Relaxed structures from a DFT study of Mg substituting for Al at the Σ5 (310)[001] symmetric tilt grain boundary in θ-CuAl2

They can include metastable forms and reference structures, such as a clean host or a free molecule. Learned potentials proposed many of the starting structures, and made any amorphous part.

A bicrystal and its third vector (Al111Cu56Mg), relaxed in r2SCAN:
168
Lattice="9.5995 0 0.0001 -2.3999 9.4891 0.0001 0.0003 0.0004 26.719" pbc="T T T"
Cu 1.183 1.059 0.001
Cu 3.588 1.056 0.001
Cu 5.983 1.056 0.001
Cu 8.388 1.056 0.001
Al -0.015 3.392 0.001
Al 4.785 3.39 0.001
Al 2.386 5.226 0.001
Al 7.186 5.222 0.001
Al -0.014 6.386 0.001
Al 4.788 6.385 0.001
Al 2.383 8.302 0.001
Al 7.183 8.304 0.001
Al -0.015 8.805 1.518
Al 4.785 8.801 1.518
Al 2.388 2.548 1.649
Al 7.187 2.549 1.647
Cu -1.187 4.742 1.988
Cu 1.161 4.739 1.989
Cu 3.612 4.74 1.988
Cu 5.959 4.74 1.989
Al -0.016 0.727 2.248
Al 4.784 0.727 2.248
Al 2.386 6.944 2.27
Al 7.183 6.945 2.268
Al -0.017 3.113 3.519
Al 4.784 3.113 3.519
Al -0.014 6.297 3.62
Al 4.786 6.296 3.62
Cu -1.212 8.556 3.789
Cu 1.181 8.559 3.791
Cu 3.589 8.558 3.792
Cu 5.979 8.559 3.792
Al 2.385 1.298 4.085
Al 7.185 1.301 4.083
Al 2.386 4.496 4.219
Al 7.185 4.498 4.219
Al 2.384 6.933 5.379
Al 7.181 6.931 5.382
Al -0.015 0.59 5.47
Al 4.784 0.593 5.47
Cu 1.186 2.827 5.738
Cu 3.582 2.828 5.738
Cu 5.986 2.83 5.736
Cu 8.382 2.827 5.738
Al -0.015 5.072 6.001
Al 4.783 5.073 6.003
Al -0.016 8.292 6.051
Al 4.785 8.298 6.057
Al 2.385 1.189 7.3
Al 7.18 1.196 7.305
Al 7.182 4.41 7.35
Al 2.384 4.404 7.359
Cu -1.213 6.654 7.611
Cu 1.183 6.653 7.609
Cu 3.583 6.659 7.609
Cu 5.981 6.657 7.614
Al 2.385 8.897 7.884
Al 7.183 8.895 7.882
Al -0.012 2.549 7.972
Al 4.783 2.554 7.973
Al -0.016 4.988 9.132
Al 4.779 4.993 9.127
Al -0.015 8.19 9.251
Al 4.781 8.198 9.251
Cu 1.185 0.921 9.559
Cu 3.585 0.928 9.561
Cu 5.986 0.938 9.574
Cu 8.379 0.934 9.573
Al 7.181 3.186 9.738
Al 2.384 3.181 9.757
Al 2.383 6.373 9.827
Al 7.185 6.375 9.824
Al -0.006 2.536 11.1
Al 4.777 2.544 11.132
Al 2.405 8.742 11.098
Al 7.163 8.748 11.104
Cu 6.011 4.75 11.345
Cu 3.561 4.76 11.343
Cu 8.352 4.741 11.358
Cu 1.199 4.753 11.358
Al -0.024 6.931 11.671
Al 4.783 6.958 11.681
Al 2.387 0.53 11.794
Al 7.178 0.709 11.851
Al 4.747 1.125 13.361
Al 0.024 1.156 13.36
Mg 2.421 3.028 13.36
Al 7.128 3.12 13.36
Al -0.044 4.281 13.361
Al 4.798 4.473 13.361
Al 2.37 6.053 13.36
Al 7.189 6.081 13.361
Cu 1.196 8.342 13.36
Cu -1.231 8.366 13.36
Cu 3.582 8.42 13.361
Cu 5.98 8.442 13.361
Al 2.387 0.53 14.927
Al 7.178 0.709 14.87
Al 4.783 6.958 15.04
Al -0.024 6.931 15.05
Cu 8.352 4.742 15.364
Cu 1.199 4.753 15.363
Cu 3.561 4.76 15.379
Cu 6.011 4.75 15.376
Al -0.006 2.537 15.621
Al 4.778 2.544 15.589
Al 2.405 8.742 15.624
Al 7.163 8.748 15.617
Al 2.383 6.373 16.894
Al 7.185 6.375 16.897
Al 2.384 3.181 16.964
Al 7.181 3.186 16.983
Cu 5.986 0.938 17.147
Cu 8.379 0.935 17.148
Cu 1.186 0.922 17.162
Cu 3.585 0.929 17.16
Al -0.015 8.19 17.469
Al 4.781 8.199 17.47
Al -0.016 4.988 17.589
Al 4.78 4.993 17.595
Al -0.012 2.549 18.749
Al 4.783 2.554 18.749
Al 2.385 8.897 18.837
Al 7.183 8.895 18.839
Cu -1.213 6.654 19.109
Cu 1.183 6.654 19.112
Cu 3.583 6.66 19.112
Cu 5.981 6.658 19.107
Al 2.386 1.19 19.422
Al 7.181 1.197 19.416
Al 2.384 4.404 19.362
Al 7.182 4.41 19.371
Al -0.014 5.072 20.72
Al 4.784 5.074 20.718
Al -0.016 8.293 20.67
Al 4.785 8.299 20.664
Cu 1.187 2.828 20.983
Cu 3.582 2.829 20.983
Cu 5.986 2.83 20.985
Cu 8.382 2.827 20.984
Al -0.015 0.591 21.251
Al 4.784 0.593 21.251
Al 2.384 6.934 21.342
Al 7.181 6.932 21.339
Al 2.386 4.497 22.503
Al 7.185 4.499 22.503
Al 2.385 1.298 22.636
Al 7.185 1.302 22.638
Cu -1.211 8.557 22.932
Cu 1.181 8.559 22.93
Cu 3.589 8.558 22.929
Cu 5.98 8.56 22.929
Al -0.014 6.298 23.101
Al 4.786 6.297 23.101
Al -0.017 3.114 23.202
Al 4.784 3.114 23.202
Al -0.016 0.728 24.472
Al 4.784 0.727 24.473
Al 2.386 6.944 24.451
Al 7.184 6.945 24.453
Cu -1.187 4.742 24.733
Cu 1.161 4.74 24.732
Cu 3.613 4.741 24.733
Cu 5.96 4.74 24.732
Al 2.389 2.549 25.072
Al 7.188 2.55 25.074
Al -0.015 8.805 25.203
Al 4.785 8.802 25.203

A bicrystal and its third vector (Al55Cu28Mg), relaxed in r2SCAN:
84
Lattice="4.7997 0 0 2.3999 9.4891 -0.0001 -0.0001 -0.0002 26.7216" pbc="T T T"
Cu 1.194 1.04 0.002
Cu 3.598 1.04 0.002
Al 4.796 3.377 0.002
Al 2.396 5.217 0.002
Al 4.796 6.372 0.002
Al 2.396 8.286 0.002
Al 4.796 8.782 1.515
Al 2.396 2.535 1.647
Cu 3.622 4.727 1.987
Cu 5.97 4.727 1.987
Al 4.796 0.714 2.246
Al 2.396 6.933 2.267
Al 4.796 3.101 3.517
Al 4.796 6.291 3.609
Cu 3.6 8.55 3.788
Cu 5.992 8.55 3.788
Al 2.396 1.29 4.085
Al 2.396 4.491 4.213
Al 2.396 6.926 5.372
Al 4.796 0.589 5.465
Cu 1.199 2.826 5.736
Cu 3.594 2.826 5.736
Al 4.796 5.069 5.996
Al 4.796 8.298 6.048
Al 2.396 1.193 7.302
Al 2.396 4.407 7.354
Cu 3.597 6.659 7.598
Cu 5.995 6.659 7.598
Al 2.396 8.901 7.878
Al 4.796 2.561 7.971
Al 4.796 5.004 9.121
Al 4.796 8.215 9.223
Cu 1.195 0.943 9.563
Cu 3.597 0.943 9.563
Al 2.396 3.187 9.763
Al 2.396 6.392 9.809
Al 4.796 2.554 11.136
Al 2.396 8.745 11.089
Cu 1.219 4.776 11.331
Cu 3.573 4.776 11.331
Al 4.796 6.973 11.633
Al 2.396 0.574 11.8
Al 4.796 1.129 13.363
Mg 2.396 3.065 13.363
Al 4.796 4.53 13.362
Al 2.396 6.07 13.362
Cu 3.587 8.377 13.363
Cu 6.005 8.376 13.363
Al 2.396 0.574 14.925
Al 4.796 6.973 15.092
Cu 1.219 4.776 15.394
Cu 3.573 4.776 15.394
Al 4.796 2.554 15.589
Al 2.396 8.745 15.636
Al 2.396 6.392 16.916
Al 2.396 3.187 16.962
Cu 1.195 0.943 17.163
Cu 3.597 0.944 17.162
Al 4.796 8.215 17.502
Al 4.796 5.004 17.604
Al 4.796 2.561 18.754
Al 2.396 8.902 18.847
Cu 3.597 6.659 19.127
Cu 5.995 6.659 19.127
Al 2.396 1.193 19.423
Al 2.396 4.407 19.371
Al 4.796 5.069 20.729
Al 4.796 8.298 20.677
Cu 1.199 2.826 20.989
Cu 3.594 2.826 20.989
Al 4.796 0.589 21.261
Al 2.396 6.927 21.353
Al 2.396 4.491 22.512
Al 2.396 1.29 22.64
Cu 3.6 8.55 22.937
Cu 5.992 8.55 22.937
Al 4.796 6.291 23.116
Al 4.796 3.101 23.208
Al 4.796 0.714 24.479
Al 2.396 6.933 24.458
Cu 3.622 4.727 24.738
Cu 5.97 4.727 24.738
Al 2.396 2.535 25.078
Al 4.796 8.782 25.21
